Calculated properties

| Compound | Symmetry | Case | Method | Calculated lowest direct bandgap [eV] |
|---|---|---|---|---|
| RbScTe2 | R-3m | +1% uniaxial strain along [1-100], other dimensions held | WC | 1.296 |